First-principles data

WAs₂ (100) surface (space group C2/m), 12.0 Å film / DFT-PBE / surface energy 1.10 J/m2